Calculated properties

With LDA, we obtain for the (0 0 1) surface plane of Cu<sub>2</sub>Al<sub>3</sub> (Immm) (film thickness 13.9 Å) (remark: doubtful: it includes the strain energy of another functional's geometry) a surface energy of 1.06 J/m2.
Calculations on the (10-10) surface plane of Cr<sub>2</sub>GaC MAX phase (P6<sub>3</sub>/mmc) (film thickness 7.4 Å) with r²SCAN (remark: doubtful: it includes the strain energy of another functional's geometry) yield a surface energy of 2.18 J/m2.